{"formula": "non-crystalline Al2O3 with 7.2 surface OH groups per square nanometer", "case": "reaction O-[C3H9Si]* + MoCl5 → O-MoCl4* + [C3H9Si]Cl at a full inhibitor layer of (dimethylamino)trimethylsilane (bound by SiMe3(NMe2) + H* → SiC3H9* + C2H7N; 2.7 per nm²), 1.11 nm² cell", "xc": "r2SCAN+rVV10", "remark": "one patch of a glass that a learned potential made; the slab has a lower form", "Bader charge of the reacting O atom at the transition state [e]": -1.28, "Bader charge of the reacting Si atom at the transition state [e]": 2.87, "Bader charge of the reacting Mo atom at the transition state [e]": 2.21, "Bader charge of the reacting Cl atom at the transition state [e]": -0.60}
{"formula": "monoclinic hafnium dioxide", "case": "Va_O-C_O associate, in the lowest form on its migration path", "xc": "HSE", "remark": "not checked against measurements", "Ω_rel at q = 0 [Å^3]": 4.4}
{"formula": "HfCl4 on the bare ruthenium (0001) surface", "case": "coverage 0.99 per nm², intact", "xc": "r2SCAN+rVV10", "remark": "this method missed its lab check", "binding energy to the surface (negative if bound) [eV]": -2.91}
{"formula": "gas-phase dissociation CuCp(OH) → CuCp + OH", "xc": "PBE0-D3(BJ)//ωB97X-D3(BJ)", "remark": "not checked against measurements; the double hybrid and the other functionals disagree", "bond strength (BDE, 0 K) [eV]": 2.97}
{"formula": "bare TiN(100) surface", "case": "reaction Mo(PhEt)2 → C16H19Mo* + H* (by C-H scission, on the surface's metal atoms; Mo(PhEt)2 = bis(ethylbenzene)molybdenum) at a full inhibitor layer of butanethiol (bound by BuSH → C4H9S* + ½ H2; 5.6 per nm²), 1.78 nm² cell", "xc": "r2SCAN+rVV10", "remark": "not checked against measurements; a structure isn't fully relaxed; from a constrained structure, not a true saddle; the inhibitors move aside, over an unknown barrier; the reference layer relaxed to a lower form", "transition-state energy relative to the separated reactants [eV]": 4.01, "TS energy on the inhibited surface relative to that on the uninhibited surface, each at its best site [eV]": 4.07}
{"formula": "monoclinic zirconium oxide", "case": "H_i-Va_O associate, in its lowest form at each charge", "xc": "HSE", "remark": "not checked against measurements", "P_min (q = -1, EF at VBM), lowest principal value of the elastic dipole tensor Pij (P > 0 for expansion) [eV]": -5.6, "middle principal elastic dipole moment at charge -1, Fermi level at VBM (sign convention: positive expands the crystal) [eV]": -0.7, "largest elastic dipole eigenvalue at charge -1, Fermi energy at the valence-band maximum (positive if the lattice expands) [eV]": 6.9}
{"formula": "aqueous [Pt(NH3)2(OH)(H2O)]⁺", "case": "square planar, singlet", "xc": "B3LYP-D4/C-PCM with 12 explicit outer waters", "mean Pt–N(ammine) distance [angstrom]": 2.043, "mean platinum–oxygen distance for coordinated OH⁻ [angstrom]": 2.053, "Pt–water bond distance (avg.) [angstrom]": 2.092, "number of H-bonds donated by the solute to the outer waters": 8, "number of HOH···solute hydrogen bonds from the outer waters": 3}
{"formula": "Mo interstitial in a-GeSe2", "case": "mean over cells' lowest sites", "xc": "PBEsol on r2SCAN geometries", "remark": "not checked against measurements; a learned potential made the glass; the guest binds to a flaw of the glass in some cells; inside a band", "(+2/+3) CTL above the VBM [eV]": -0.55, "(+1/+2) CTL above the VBM [eV]": -0.11}
{"formula": "Si(110), with one H on each top Si atom, after replacing 4.8 H per nm² by Cl", "case": "1.25 nm² cell", "xc": "HSE06//r2SCAN+rVV10", "remark": "r2SCAN+rVV10 missed its lab check on level shifts", "VBM of the upper half of the slab vs. vacuum [eV]": -5.91, "E_LUMO − E_vac for the upper half of the slab [eV]": -4.28}
{"formula": "native oxide of Co metal (wurtzite CoO(0001) model, 5.7 bridging OH groups per nm²)", "case": "reaction Ru(EtCp)2 → C14H17Ru* + H* (by C-H scission; Ru(EtCp)2 = bis(ethylcyclopentadienyl)ruthenium) at a full inhibitor layer of aniline (bound by aniline + OH* → C6H6N* + H2O; 3.6 per nm²), 1.40 nm² cell", "xc": "HSE06-D3(BJ)//r2SCAN+rVV10", "remark": "not checked against measurements; an unconfirmed saddle", "transition-state energy relative to the separated reactants [eV]": 1.01, "energy barrier with respect to the adsorbed state [eV]": 1.87, "TS energy on the inhibited surface relative to that on the uninhibited surface, each at its best site [eV]": 0.86}
{"formula": "SiF3-SnH3 + HO2⁻ reaction in aqueous solution (Si–Sn bond oxidation, SiGeSn cluster model)", "case": "3 further explicit waters, etchant at 1 mol/L, multistep oxidation", "xc": "ωB97M-V/SMD//B3LYP-D4", "remark": "this method missed its lab check; the change with temperature is unreliable; B3LYP-D4 and ωB97M-V disagree, so the saddle may be misplaced", "Gibbs free energy of activation ΔG‡ at 80 °C for the greatest climb from the reactants or any previously reached minimum (whether or not on the path) [kJ/mol]": 42.9, "log10(k_Eyring/s⁻¹) per bond at 80 °C with 1 mol/L etchant": 6.5}
{"formula": "Gd-doped wurtzite GaN with Gd on 8.33% of cation sites", "case": "(0001) film at +3% biaxial strain, one quasi-random Ga44Gd4N48 cell", "xc": "r2SCAN+rVV10", "ρ [g/cc]": 6.138, "effective polar optical phonon frequency in the plane normal to c [cm^-1]": 488, "effective polar phonon frequency along the c axis [cm^-1]": 467}
{"formula": "MgIn3", "sg": "Pm-3m", "xc": "RPBE", "remark": "not checked against measurements", "electron-phonon mass enhancement parameter λ": 0.634, "λtr": 0.550, "logarithmic average phonon frequency ω_log [meV]": 7.00}
{"formula": "aqueous cleavage of the Ti-N bond of Ti(OOH)(OH)2-NHTi(OH)3 (a cluster model of titanium nitride in peroxide) by HO2⁻ (keeping its O-O bond)", "case": "3 further explicit waters, etchant at 1 mol/L, a path on which the metal first binds the new group", "xc": "r2SCAN-D4/SMD//B3LYP-D4", "remark": "this method missed its lab check; includes the metal's uptake of water; the metal may hold too few waters; forms with a further bridge, which can be much lower, were left out", "Gibbs free energy of the fourth transition state (Ti-N bond cleavage) relative to the separated reactants at 25 °C [kJ/mol]": -51.2, "relative Gibbs energy of the post-reaction complex (25 °C, separated reactants as zero) [kJ/mol]": -126.9}
{"formula": "gas-phase abstraction Ir(acac)(CO)2 + OH → Ir(CH3C(O)CHC(CH2)O)(CO)2 + H2O", "case": "acac: acetylacetonate", "xc": "PBE0-D3(BJ)//ωB97X-D3(BJ)", "remark": "the same calculation in ωB97M-V missed its lab check on transition metals' reaction enthalpies", "enthalpy of reaction at 298 K [kJ/mol]": -99.4}
{"formula": "substitution of Si by Sb at the coincidence interface formed by the Si-terminated (111) surface of CoSi2 and the (0001) surface of Ru", "case": "one solute atom per 0.86 nm², matched at 7:13 surface cells, rotated by 5.2°, Ru strained by 2% and 2%", "xc": "RPBE", "remark": "the same calculation in r2SCAN missed its lab check; an idealized interface, with no sites tried inside the Ru; the conductor would break within itself first", "change in ideal work of separation per segregant atom, Rice-Wang thermodynamic model, segregant on the CoSi2 fracture surface (negative if embrittling) [eV]": -1.81}
{"formula": "MoCl4 adsorbed on Mo(111)", "xc": "RPBE//rev-vdW-DF2", "remark": "the same calculation in rev-vdW-DF2 missed its lab check on binding energies; some starts fell apart, so it may be short-lived", "harmonic free energy of adsorption at 10 Pa and 200 °C [eV]": -2.37, "harmonic free energy of adsorption at 10 Pa and 300 °C [eV]": -2.09, "harmonic free energy of adsorption at 10 Pa and 400 °C [eV]": -1.80}
{"formula": "polar Pca2₁ phase of HfO2 with 6.25 cat.% Dy and compensating vacancies on 1.56% of O sites", "case": "stress-free, one quasi-random Hf30Dy2O63 cell", "xc": "r2SCAN+rVV10", "average QTAIM atomic charge of Dy [e]": 2.19, "average QTAIM atomic charge of Hf [e]": 2.73, "average QTAIM atomic charge of O [e]": -1.37}
{"formula": "amorphous Si3N4 with 4.3 NH2 and 4.3 NH per 100 Å² of surface", "case": "reaction N-H* + HfCp(NMe2)3 → N-Hf(C5H5)(NMe2)2* + HNMe2 (HfCp(NMe2)3 = (cyclopentadienyl)tris(dimethylamido)hafnium) at a full inhibitor layer of 2,2,6,6-tetramethyl-3,5-heptanedione (enol) (bound by Hthd + NH2* → C11H19O2* + NH3; 1.7 per nm²), less one molecule per cell,, 1.16 nm² cell", "xc": "HSE06-D3(BJ)//r2SCAN+rVV10", "remark": "not checked against measurements; its edge-sharing tetrahedra may be unusually reactive; one patch of a glass that a learned potential made; the reference layer relaxed to a lower form; the slab has a lower form", "transition-state energy relative to the separated reactants [eV]": 0.00, "energy barrier with respect to the adsorbed state [eV]": 0.98, "TS energy on the inhibited surface relative to that on the uninhibited surface, each at its best site [eV]": 0.59, "energy of the adsorbed products relative to the separated reactants [eV]": -0.40, "overall reaction energy, separated reactants to separated products [eV]": -0.73}
{"formula": "AlN(10-10) surface passivated with one fluorine atom on every top-layer aluminum and one hydrogen atom on every top-layer nitrogen", "case": "etch step *AlF + *NH + HF(g) + HF(g) → *AlF-F + *NH-H + HF(g) (HF splitting its H-F bond over AlF and NH, with a second HF as the proton's relay), 0.93 nm² cell", "xc": "transition-state theory on HSE06-D3(BJ)//r2SCAN+rVV10", "remark": "not checked against measurements; the products lie above the transition state", "common logarithm of the rate coefficient in s⁻¹ for crossing the barrier from the adsorbed state at 25 °C": -24.9, "common logarithm of the rate coefficient in s⁻¹ for crossing the barrier from the adsorbed state at 250 °C": -9.6, "common logarithm of the rate coefficient in s⁻¹ for crossing the barrier from the adsorbed state at 600 °C": -1.4}
{"formula": "In-doped layered hexagonal AlN (8.33% of cation sites, layers held flat)", "case": "clamped to the wurtzite phase's (0001) plane at +3% biaxial strain, one quasi-random Al44In4N48 cell", "xc": "DFT-LDA", "remark": "not checked against measurements", "energy difference from the wurtzite film, E − E_film(wurtzite) [meV per formula unit]": 232.7}
{"formula": "second transition state in the aqueous cleavage of the Si-O bond of Si(OSiH3)2(SiH3)-OSiH3 (a cluster model of silicon's native oxide) by HF2⁻", "case": "3 further explicit waters, etchant at 1 mol/L, associative path; at this point: Si-O breaks and H transfer", "xc": "ωB97M-V/SMD//B3LYP-D4", "Wiberg bond order (WBO) of the silicon–oxygen bond to the leaving group": 0.20, "q_IAO(central Si) [e]": 1.52, "leaving O atom charge (IAO) [e]": -0.91}
{"formula": "amorphous InGaZnO4 of low density (5.53 g/cm³)", "case": "O atom (bonded to 1 In, 1 Ga and 1 Zn; 3.40 Å from the defect) at interstitial H (charge -1; as a hydroxyl; nearest metals In at 2.6 Å, In at 2.7 Å, In at 2.9 Å, Ga at 3.1 Å and In at 3.3 Å)", "xc": "r²SCAN", "remark": "not checked against measurements; a learned potential made the glass; metals trap two of the electrons, and in HSE06 such forms are almost never as stable as charge +1; without the cell's charged background, about 0.2 eV higher per unit of positive charge; with the core hole its sign may differ", "initial-state ΔBE(O 1s) vs. the O mean in the defect-free film [eV]": -0.06, "initial-state O 1s core-level binding energy shift relative to the same atom in the defect-free structure [eV]": -0.02}
{"formula": "the gas-phase ion-pair formation e⁻ + WHCl → WH⁺ + Cl⁻ + e⁻", "xc": "r2SCAN-D4//ωB97X-D3(BJ)", "remark": "not checked against measurements", "thermochemical onset at 0 K [eV]": 9.03}
{"formula": "amorphous In-Zn oxide (In:Zn = 1:5)", "case": "O atom (of a hydroxyl; neighbours Zn at 1.95 Å (which has 4 O), In at 2.23 Å (5 O); H at 0.996 Å; 1.0 Å from the defect) at interstitial H (charge -1; as a hydroxyl; nearest metals Zn at 2.4 Å, Zn at 2.5 Å, In at 2.6 Å, Zn at 2.7 Å and In at 2.9 Å)", "xc": "LAK ΔSCF on r2SCAN geometries", "remark": "a learned potential made the glass; it may ionize in a larger cell; metals trap two of the electrons, and in HSE06 such forms are almost never as stable as charge +1; without the cell's charged background, about 0.2 eV higher per unit of positive charge", "O 1s core-level binding energy shift relative to the O average in the defect-free film [eV]": 0.23}
{"formula": "ordered Sc0.125Al0.875N", "sg": "Cm", "case": "point defect La_Al, an ordered alloy, on the 2a site with 4 N neighbours at a mean 1.91 Å, in the growth that favours it most, with chemical potentials relative to the elements of -0.42 eV for La and -0.59 eV for Al", "xc": "r2SCAN with HSE06 band edges + a polaron self-interaction correction", "remark": "the host itself is unstable; the chemical potentials are unsure; not converged with the cell's size; not checked against measurements", "formation energy in the +1 charge state with the Fermi level at the valence band maximum [eV]": 1.52}
{"formula": "single gas-phase pair of neutral Ga and Ag atoms", "case": "lowest electronic state found, positive if the Ag end is positive", "xc": "scalar-relativistic r2SCAN", "dipole moment function μ(R) at R = 0.3 Å [D]": -2.08, "dipole moment function μ(R) at R = 0.35 Å [D]": -0.41, "dipole moment function μ(R) at R = 0.4 Å [D]": 0.88, "dipole moment function μ(R) at R = 0.45 Å [D]": 2.86, "dipole moment function μ(R) at R = 0.5 Å [D]": -1.79, "dipole moment function μ(R) at R = 0.6 Å [D]": -1.95}
{"formula": "bond-breaking step that turns adsorbed Hf(NH)Cl into adsorbed Hf(NH) plus chlorine adatom on Hf/N-terminated HfN(100)", "xc": "rev-vdW-DF2", "remark": "this method missed its lab check; the program warned about an electronic state", "forward activation barrier from the adsorbed reactant [eV]": 0.99}
{"formula": "a (111) superlattice of perovskite SrTiO3 and LaScO3", "case": "2 and 2 cation planes in turn, stress-free, space group P1", "xc": "r2SCAN+rVV10", "remark": "not checked against measurements", "normalised weight w_O at the valence band edge": 0.95, "fractional contribution of titanium to the conduction band edge": 0.80, "fractional contribution of oxygen to the conduction band edge": 0.09, "fractional contribution of scandium to the conduction band edge": 0.06}
{"formula": "one Fe atom on unsupported monolayer h-BN with a di-vacancy defect", "xc": "r2SCAN+rVV10", "remark": "this method missed its lab check", "Eb at the lowest-energy site, relative to the free atom (positive = bound) [eV]": 7.75, "saddle-point energy for passing through, measured from the free-atom limit [eV]": -7.59, "adsorption energy at the most stable site relative to bulk Fe, negative if more stable than the bulk [eV]": -2.87, "ΔETS for passing through the sheet (ref. bulk Fe) [eV]": -2.71, "energy of the most strongly bound site measured from the adatom state on the pristine sheet [eV]": -7.36, "energy relative to an adatom on the pristine sheet at the transition state for passing through [eV]": -7.20}
{"formula": "zinc-blende boron nitride", "case": "point defect O_i, charge +1, 1 unpaired electron, no free-carrier scattering", "xc": "r2SCAN + T-matrix and Boltzmann transport", "remark": "this method missed its lab check on dopants that give free carriers; the defect's scattering is probably a little low; leaves out scattering by the defect's spin or reorientation", "phonon thermal conductivity at room temperature and a defect density of 1 × 10¹⁷ cm⁻³ [W m⁻¹ K⁻¹]": 813, "lattice thermal conductivity at room temperature for a defect concentration of 1 × 10¹⁸ cm⁻³ [W m⁻¹ K⁻¹]": 801, "lattice thermal conductivity κl (300 K, 1e19 defects/cm³) [W m⁻¹ K⁻¹]": 712, "phononic thermal conductivity at room temperature with 1 × 10²⁰ defects per cubic centimeter [W m⁻¹ K⁻¹]": 441, "κ_lat(300 K) at a defect concentration of 1×10²¹ cm⁻³ [W m⁻¹ K⁻¹]": 195}
{"formula": "Cu", "sg": "Fm-3m", "case": "Zn migration by the vacancy mechanism, path: the lowest for long-range travel, on Cu's site, paired with a vacancy of Cu", "xc": "RPBE", "migration barrier [eV]": 0.70}